According to CHGNet 0.3.0 (machine-learned potential), ordered Sn0.25Si0.75 (No. 166) has a volume of 23.9 Å³/atom. At the PET-MAD-S 1.6 (machine-learned potential) level, Li5HF4 (No. 166) (+3% biaxial strain in the (0001) plane) shows a volume of 8.4 Å³/atom.